First-principles data

Ti3AuCN (P-3m1) / r2SCAN meta-GGA / Drude plasma energy ħΩ_p: 2.16 eV / rms Fermi velocity ⟨v_F²⟩^(1/2): 2.91 ×10⁵ m/s / product of electrical resistivity ρ and carrier mean free path λ: 33.4 ×10⁻¹⁶ Ω m² / minimum unscreened plasma frequency: 1.79 eV / largest principal value of ω_p: 2.32 eV / ρλ product along the best axis: 28.9 ×10⁻¹⁶ Ω m²
hexagonal BaGa2Sn3 (#191) / r2SCAN meta-GGA / Drude plasma energy ħΩ_p: 5.96 eV / rms Fermi velocity ⟨v_F²⟩^(1/2): 9.79 ×10⁵ m/s / product of electrical resistivity ρ and carrier mean free path λ: 15.2 ×10⁻¹⁶ Ω m² / minimum unscreened plasma frequency: 4.60 eV / largest principal value of ω_p: 8.00 eV / ρλ product along the best axis: 9.71 ×10⁻¹⁶ Ω m²